{"formula": "GaAs(100)-(2×2), ending in As-S pairs", "case": "recoil ejection of Ga from the surface, kick along the outward normal to the Ga atom, which has 3 Ga-As and 1 Ga-S bonds to the surface and lies 1.50 Å below the highest atom, 1.28 nm² cell at 0 K, one trajectory after a recoil of 9.38 eV", "xc": "r2SCAN molecular dynamics", "maximum restoring force on the Ga atom [eV/Å]": 3.89, "vertical rise Δz of Ga at maximum force [Å]": 0.78, "emission angle with respect to the normal at the moment the gallium escapes the surface [degrees]": 34, "lateral KE of the ejected Ga as it comes clear [eV]": 0.53, "slab kinetic energy as the Ga atom clears the surface [eV]": 0.70, "maximum slab-atom displacement d_max as the Ga clears the surface [Å]": 1.71}